First-principles data

Crystal	Space group	System	Theory	Result
lanthanum scandium aluminum oxide (LaScAl2O6)	No. 123	+1.5% shear deformation between [100] and [001]	AM05	conduction-band effective mass 0.71 m0
zirconium aluminum nitride (Zr3AlN)	No. 63	(010)-plane biaxial strain: +1.6%	PBEsol	cell volume per atom 17.4 Å³ per atom
PdO2F5	No. 1	uniaxial strain ε = -2.4% along [001]	r2SCAN+D3(BJ)	lattice parameter along the a axis 3.986 Å; length of lattice vector b 4.812 Å; unit-cell edge length c 6.035 Å; D_calc 3.981 g/cm3; average nearest-neighbor distance 1.730 Å; shortest F nearest-neighbour distance 1.895 Å
LiAgAl2Sn2Se8	No. 44	uniaxial strain ε = +1.5% along [001]	HSE12s	computed band gap 0.84 eV